Computed values

* substitutional Cu on the Ni site at the coincidence-site-lattice interface between Si-terminated NiSi2(111) and Ti-terminated TiN(111), most open Ni site substituted (one solute per 0.88 nm²), 7:12 commensurate cells, misorientation 10.9°, TiN strains -2.8% and -2.8%: DFT (r2SCAN) (remark: not checked against measurements; an idealized interface, with no sites tried inside the TiN) bulk-to-segregation-site energy difference for the solute, substitutional in bulk NiSi2 as reference (negative = exothermic segregation) -0.69 eV
* substitutional P on the Si site at the NiSi2(111)/3C-SiC(111) coincidence interface (both sides Si-terminated), areal solute density 1/1.13 nm⁻², commensurate 9:13 surface cells, θ = 13.9°, ε(SiC) = 2.9%, 2.9%: DFT (r2SCAN) (remark: not checked against measurements; an idealized interface, with no sites tried inside the SiC) segregation energy at the most stable site, relative to a substitutional site in bulk NiSi2 (negative = favorable segregation) -0.80 eV
* Mn substituting for Ni at the Σ3 (111)[1-10] symmetric tilt boundary in fluorite NiSi2, solute coverage of one atom per 0.88 nm²: DFT (PBEsol) (remark: not checked against measurements) segregation energy at the most stable site, relative to a substitutional site in bulk NiSi2 (negative = favorable segregation) 1.77 eV